{"compound": "tetragonal Mo2IrSi3", "space_group": "P4/mmm", "method": "PET-OMat-S (machine-learned potential)", "cell volume per atom [Å^3/atom]": 13.8}
{"compound": "rhombohedral YHfN2", "space_group": "R-3m", "method": "r2SCAN", "cell volume per atom [Å^3/atom]": 12.9}
{"compound": "rhombohedral AuMnS2", "space_group": "R-3m", "system": "constrained to the AuCoS2 lattice", "method": "LDA+SOC", "computed band-gap energy [eV]": 0.00}
{"compound": "trigonal Ga2AlAs3", "space_group": "P3m1", "system": "at 1 GPa", "method": "r2SCAN", "computed minimum vertical band gap [eV]": 1.336}
{"compound": "chalcopyrite Ga0.5Al0.5As", "method": "vdW-DF3-opt1", "cell volume per atom [Å^3/atom]": 23.0}
{"compound": "orthorhombic Al4PAsSb2", "space_group": "Pmm2", "method": "PBEsol+D4+SOC", "bulk modulus [GPa]": 67}
{"compound": "tetragonal TiIn", "space_group": "P4/mmm", "method": "GAM", "cell volume per atom [Å^3/atom]": 19.5}
{"compound": "trigonal Sn2P2Te5", "space_group": "P-3m1", "method": "rVV10", "remark": "doubtful: the gap is so narrow that the bands may be crossed or inverted", "computed minimum vertical band gap [eV]": 0.052}
{"compound": "rhombohedral MnAgF6", "space_group": "R-3", "method": "PBEsol", "remark": "doubtful", "lowest Γ-point phonon frequency excluding acoustic modes (imaginary reported as negative) [cm-1]": 65.89}
{"compound": "trigonal Sn6S5Se", "space_group": "P-3m1", "system": "constrained to the Pb6S5Se lattice", "method": "MACE-MPA-0 (machine-learned potential)", "remark": "without LO-TO splitting", "highest Γ-point phonon frequency [cm-1]": 225}
{"compound": "monoclinic Ba5SrS2Se4", "space_group": "C2/m", "method": "HSE06", "remark": "doubtful", "electron band mass [mₑ]": 0.41}
{"compound": "trigonal Mg3Cd2HgS6", "space_group": "P3m1", "method": "PBEsol", "electron band mass [mₑ]": 0.17}